compound, system, theory, average in-plane Young's modulus Y_2D [N/m]
GeSSe, ultrathin sheet, PET-OMat-S (machine-learned potential), 56.73
AsTaSe4, ultrathin sheet, DFT (PBE), 45.87
SbTaC2, ultrathin sheet, rev-vdW-DF2, 135.9
ordered In0.5Ga0.5Te, ultrathin sheet, SevenNet-l3i5 (machine-learned potential), 34.92